Computed values

We ran r²SCAN on V_O + N near the Al$_2$O$_3$/Al$_{0.25}$Ga$_{0.75}$N(0001) interface (amorphous Al$_2$O$_3$ on Al$_{0.25}$Ga$_{0.75}$N(0001) (Ga face), interface no. 1, 0.8 Å from the interface into the Al$_2$O$_3$) (remark: one site in one model; the glass itself may hold the carrier; the same calculation in HSE06 missed its lab check) and found that its E$_t$ − E$_v$ (+2/+1), Al$_{0.25}$Ga$_{0.75}$N is 0.04 eV and its E$_t$ − E$_v$ (+1/0), Al$_{0.25}$Ga$_{0.75}$N is 0.61 eV.

When GaN (F-43m) ([111] tensile deformation with full transverse and shear relaxation) is calculated with r²SCAN, the transverse strain perpendicular to the loading direction and to [1-10] at 1% tensile strain is -0.2 %, the transverse strain perpendicular to the loading direction and to [1-10] at 2.5% tensile strain is -0.4 %, the transverse strain perpendicular to the loading direction and to [1-10] at 5% tensile strain is -0.8 %, the transverse strain perpendicular to the loading direction and to [1-10] at 7.5% tensile strain is -1.0 %, the transverse strain perpendicular to the loading direction and to [1-10] at 10% tensile strain is -1.2 % and the transverse strain perpendicular to the loading direction and to [1-10] at 12.5% tensile strain is -1.2 %.